| formula | system | functional | remark | result |
|---|---|---|---|---|
| hexagonal La2O3(0001) surface with a hydroxyl density of 10.0 OH/nm² | inhibitor layer of (dimethylamino)trimethylsilane (bound by SiMe3(NMe2) + H* → SiC3H9* + C2H7N), 1.20 nm² supercell | r2SCAN+rVV10 | this method missed its lab check on layers' densities and losses; the slab has a lower form; this layer may not form | ΔE per molecule added, θ = 0 → 0.8 nm⁻² -1.13 eV; ΔE per molecule added, θ = 0.8 → 1.7 nm⁻² -1.17 eV; ΔE per molecule added, θ = 1.7 → 2.5 nm⁻² -1.23 eV; ΔE per molecule added, θ = 2.5 → 3.3 nm⁻² 0.05 eV |
| bare Ru(0001) | 1-hexene adsorbed, 1.01 nm² cell | r2SCAN+rVV10 | - | minimum interatomic distance between C of the adsorbed molecule and Ru of the substrate surface 2.14 angstrom; adsorption-induced strain of the molecule's most stretched C–C bond 10 %; net QTAIM (Bader) charge of the adsorbed species -0.34 e |
| CH2C(CH2)NH2 adsorbate on NiSi2(111), Si-terminated | - | r2SCAN+rVV10//rev-vdW-DF2 | the same calculation in rev-vdW-DF2 missed its lab check | E_form (ref. CH4(g), NH3(g), H2(g)) 2.31 eV |
| H scission step SiH3OC(CH3)(CHC(CH3)(O))* → SiH2OC(CH3)(CHC(CH3)(O))* + H* on the (111) facet of Ir | - | harmonic transition-state theory on rev-vdW-DF2 | this method missed its lab check on barriers; the barrier may be far too high, as the path may not begin at the reactant's lowest pose; it probably has a faster way to split; no saddle was found on the path; further bonds break past the saddle | reactive sticking coefficient at 300 °C (log10) 0.0 |